Calculated properties

When FeCoB in Amm2 (+3% uniaxial strain along [100]) is calculated with PBE, the maximum distance from Fe to its first-shell neighbors is 2.741 angstrom and the mean transverse strain ε_trans is -0.916 %.

We ran PBEsol on B4 Fe1 in Pnnm (at 7.5 GPa) and found that its maximum distance from Fe to its first-shell neighbors is 2.211 angstrom and its change in cell volume is -2.482 %.